Computed values

Calculations on the reaction CH2* → CH* + H* (decomposition of an adsorbed fragment; the group's H moves to a surface Si atom that is two bonds from its site) bridging the two atoms of one dimer (Si and Si) on otherwise clean pseudomorphic Si₀.₅Ge₀.₅(001)-2×1 on Si (−2.0% in-plane strain) (periodic surface cell, 2.36 nm²) with transition-state theory on rev-vdW-DF2//r2SCAN+rVV10 (remark: r2SCAN+rVV10 missed its lab check on barriers; one random arrangement of the alloy) yield a log10 of the rate constant of crossing the barrier in s⁻¹ (400 °C) of -1.2, a log10 of the rate constant of crossing the barrier in s⁻¹ (600 °C) of 2.1, a log10 of the rate constant of crossing the barrier in s⁻¹ (800 °C) of 4.2 and a log10 of the rate constant of crossing the barrier in s⁻¹ (1000 °C) of 5.7. Calculations on the reaction O-H* + InCl3 → O-InCl2* + HCl (first ligand exchange) on OH-terminated α-cristobalite SiO₂(101) with 4.9 OH nm⁻² as single silanols (slab area 1.63 nm² per cell) with transition-state theory on HSE06-D3(BJ)//r2SCAN+rVV10 with a ωB97M-V cluster correction (remark: r2SCAN+rVV10 missed its lab check on barriers; the products lie above the transition state) yield a log10 of the rate constant of crossing the barrier in s⁻¹ (from the adsorbed state, 100 °C) of 2.7, a log10 of the rate constant of crossing the barrier in s⁻¹ (from the adsorbed state, 200 °C) of 4.7, a log10 of the rate constant of crossing the barrier in s⁻¹ (from the adsorbed state, 300 °C) of 5.9 and a log10 of the rate constant of crossing the barrier in s⁻¹ (from the adsorbed state, 400 °C) of 6.8. With transition-state theory on HSE06-D3(BJ)//r2SCAN+rVV10, we obtain for the reaction SiHCl3(g) → SiHCl2* + Cl* (dissociative adsorption) at two neighbouring atoms of a step's edge (bare Si and bare Si) on stepped silicon (001)-(2×1) surface, nonrebonded SB edge structure, all other surface sites capped by H (periodic surface cell, 4.73 nm²) (remark: r2SCAN+rVV10 missed its lab check on barriers; a higher saddle may lie on the way; a spin crossing wasn't calculated) a log10 of the rate constant of crossing the barrier in s⁻¹ (from the adsorbed state, 800 °C) of 9.1 and a log10 of the rate constant of crossing the barrier in s⁻¹ (from the adsorbed state, 1000 °C) of 9.6.